With HSE06 hybrid DFT, we obtain for BaCa₄Sb₄ (space group Cmce, #64) a computed E_g (direct) of 0.93 eV.
Calculations on MgHAsO₄ (space group P2/c, #13) with HSE06 hybrid DFT yield a computed E_g (direct) of 5.32 eV.
Calculations on CsLiPtS₂ (space group Fmmm, #69) with r2SCAN+rVV10 yield a computed E_g (direct) of 0.10 eV.
Calculations on FeVO3(OH) (space group Cc) with r2SCAN+U yield a computed E_g (direct) of 1.33 eV.
With HSE06 hybrid DFT, we obtain for LiOH·H₂O (space group Cmc2₁, #36) a computed E_g (direct) of 6.76 eV.
With HSE06 hybrid DFT, we obtain for Ra₃SiO₅ (space group I4/mcm, #140) a computed E_g (direct) of 4.59 eV.
With r2SCAN meta-GGA, we obtain for Li2ZnSiS4 (space group I-4) a computed E_g (direct) of 3.91 eV.
With HSE06 hybrid DFT, we obtain for Na₂PbS₂ (space group Pbcn, #60) a computed E_g (direct) of 2.73 eV.